Simulation summary

## amorphous InGaZnO4 of low density (4.75 g/cm³), In atom (neighbours O at 2.06, 2.07 and 2.07 Å; nearest metal Ga at 3.05 Å; 1.63 Å from the defect) with the most spin in its sphere at an O vacancy (charge +1; the missing O was bonded to 2 In and 1 Ga; nearest metals In at 1.6 Å, Ga at 1.9 Å, Zn at 2.5 Å, In at 2.8 Å and Ga at 3.0 Å)
LAK on r2SCAN geometries results
remark: not checked against measurements; a learned potential made the glass; the isotropic part lacks core polarization; this form is never the stable one in HSE06
Fermi contact term for ¹¹⁵In: 1823 MHz
¹¹⁵In A-tensor principal value (smallest by absolute value): 1728 MHz
¹¹⁵In hyperfine interaction along the principal axis of second-strongest coupling: 1735 MHz
¹¹⁵In hyperfine interaction along the principal axis of strongest coupling: 2006 MHz

## a-SiO2 with a surface OH coverage of 4.1 per nm², reaction Ru(PhEt)(Et-chd) → Ru(PhEt)* + Et-chd (Ru(PhEt)(Et-chd) = (1-ethyl-1,4-cyclohexadiene)(ethylbenzene)ruthenium) at a full inhibitor layer of bis(dimethylamino)dimethylsilane (bound by SiMe2(NMe2)2 + H* → SiC4H12N* + C2H7N; 2.1 per nm²), less one molecule per cell,, 1.45 nm² cell, gas at 10 Pa
transition-state theory on rev-vdW-DF2//r2SCAN+rVV10 results
remark: not checked against measurements; from a constrained structure, not a true saddle; one patch of a glass that a learned potential made; the constraint may raise the top; the products lie above the transition state; the reference layer relaxed to a lower form; the slab has a lower form; with estimated vibrations
log10 of the rate constant from the adsorbed state in s⁻¹ at 250 °C: -18.8